Formula & Symmetry & System & Functional & Remark & γ$_{surf}$ [J/m²] \\
\hline
Sc2IrPt & P4/mmm & (110) surface, 9.1 Å film & r2SCAN+SOC & doubtful: it includes the strain energy of another functional's geometry & 1.60 \\
YScCSe & R3m, no. 160 & (11$\bar{2}$0)-oriented surface, 5.4 Å film & DFT-LDA & doubtful: it includes the strain energy of another functional's geometry & 1.68 \\
AgSn$_4$Se$_5$ & I4/m, no. 87 & (100)-oriented surface, 9.2 Å film & hybrid DFT (HSE06) & doubtful: it includes the strain energy of another functional's geometry & 0.18 \\
YGe$_3$ & Cmcm, no. 63 & (100)-oriented surface, 6.0 Å film & hybrid DFT (HSE06) & doubtful: it includes the strain energy of another functional's geometry & 1.26 \\
TiNbSi4 & C2/m & (110) surface, 10.2 Å film & DFT (r2SCAN) & - & 1.77 \\
InGaAl2O6 & C2/c & (001) surface, 7.8 Å film & DFT (r2SCAN) & - & 1.50 \\
Mg$_4$HfAg$_5$ & P4/mmm, no. 123 & (101)-oriented surface, 12.5 Å film & r2SCAN+SOC & doubtful: it includes the strain energy of another functional's geometry & 1.26 \\
Ag$_3$PSe$_4$ & Pmn2$_1$, no. 31 & (100)-oriented surface, 11.8 Å film & DFT (PBEsol) & - & 0.28 \\